First-principles data

r²SCAN+U run on Y₂MnSnO₆ (space group R3), at a temperature of 600 K finished: cubic forces at classical thermal displacements percent of harmonic = 22, four phonon percent of heat carrying phonons scattering = 9, tunnelling percent of conductivity = 14
HSE06 + spin-orbit coupling run on rock-salt germanium selenide (space group Fm-3m), free holes finished: highest power factor over relaxation time (with a coefficient of at least 100 microvolt per K, 300 K) = 3.5 ×10¹⁰ W/(m K² s), highest power factor over relaxation time (with a coefficient of at least 100 microvolt per K, 600 K) = 14 ×10¹⁰ W/(m K² s)
r²SCAN run on Pd₂OCl₂ (palladium(II) oxychloride) (space group I4₁/amd) finished: formation energy = -0.6 eV per atom
HSE06 + spin-orbit coupling run on Y₄TiO₄Se₄ (space group C2/m) finished: undoped Seebeck coefficient (600 K) = -115 μV/K, undoped Seebeck coefficient (900 K) = -185 μV/K